First-principles data

## La2Zn2Zr3 (R3m)
PBEsol results
min. optical phonon freq. at Γ (imag. as negative): 62.00 cm-1

## AlGe2InSr (P3m1)
r2SCAN results
DOS within ~0.4 eV of E_F: 0.103 states/eV per atom

## HfSeH2 (R-3m), sheet, 1 layer
r²SCAN+rVV10 results
harmonic mean of the directional hole effective masses: 0.466 m0

## Hf2Zr2C3 (P-1)
r2SCAN results
unit cell dimension a: 3.314 Å
length of lattice vector b: 5.702 Å
lattice parameter c: 5.734 Å
theoretical density: 9.347 g/cm^3
⟨d_NN⟩: 2.269 Å
smallest interatomic separation: 2.260 Å

## La2Pd2Y3 (P-1)
PBEsol results
unit cell dimension a: 3.684 Å
length of lattice vector b: 6.544 Å
lattice parameter c: 8.612 Å
theoretical density: 6.662 g/cm^3
⟨d_NN⟩: 2.927 Å
mean Pd–neighbor distance (7 nearest neighbors): 2.950 Å

## Co2Ni8Zn (C2/m), (001) facet, 10.6 Å film
SevenNet-l3i5 (machine-learned potential) results
surface energy γ: 2.49 J m⁻²

## betaII-Li2MnO4Si
AM05 results
largest local magnetic moment (spin contribution): 3.916 Bohr magnetons

## bridgmanite (MgO3Si) (Pnma), Mo on the Mg site, 1 in 8
PBEsol results
remark: doubtful: the cell isn't fully relaxed
substitution energy E_sub: 7.05 eV

## LaYGa2 (P4/mmm), (110) surface, 10.2 Å film
r²SCAN+SOC results
remark: doubtful: it includes the strain energy of another functional's geometry
surface energy γ: 1.01 J m⁻²

## HfS3SeSn (Imm2), (110) facet, 10.4 Å film
HSE06 results
E_vac − E_CBM: 4.89 eV

## As2In7N2P3 (Cm), Sn on the As site (site 1 of 2), 25% Sn
HSE06 results
calculated gap between the highest occupied and lowest unoccupied levels: 0.000 eV

## PPtRu (F-43m), (110) facet, 11.8 Å film
HSE06 results
remark: doubtful
DOS within ~0.2 eV of E_F: 0.342 states/eV per atom

## Ba2CaRuFe2O9 (P-3m1)
r2SCAN results
theoretical density: 6.093 g/cm^3
⟨d_NN⟩: 2.113 Å
unit cell dimension a: 5.574 Å
lattice parameter c: 6.801 Å
mean Ba–neighbor distance (12 nearest neighbors): 2.800 Å
mean Ca–neighbor distance (12 nearest neighbors): 2.752 Å

## MnO8SbSn2 (Cmmm), Bi on the Sn site, 1 in 4
PBEsol results
DOS within ~0.4 eV of E_F: 0.148 states/eV per atom
spin polarisation near the Fermi level: 42.09 %
total magnetization of the cell: 6.989 Bohr magnetons
largest local magnetic moment (spin contribution): 3.131 Bohr magnetons

## Ru2Al11Pb (P1), middle pair
PBEsol results
remark: doubtful: the reference from which the result counts may be unsound
binding energy E_b of the defect pair (negative for attraction): -0.182 eV

## AuCuPd3 (C2/c)
BLYP results
remark: doubtful: it includes the strain energy of another functional's geometry
formation energy from the elements: -0.01 eV per atom